Calculations on Cu₂CsI₃ (space group Cmcm) (lattice parameters and atomic positions from r2SCAN+rVV10) with G0W0 from r2SCAN yield a calculated energy gap of 3.79 eV. Calculations on S on N's site in α-TiNI (space group Pmmn) (in equilibrium with the phases into which the crystal would decompose) with r2SCAN+rVV10 with HSE06 band edges (remark: further charges may be stable) yield a defect formation enthalpy with the Fermi energy at midgap of 0.87 eV.